DFT results

- cubic BN, -1.2% uniaxial strain along [001]: optB88-vdW energy relative to the unstrained cell 2.058 meV/atom, uniaxial stress, positive in tension -8.710 GPa
- SrCo2O3 (Cmmm): r²SCAN (remark: doubtful) largest spin moment on one atom 1.239 μB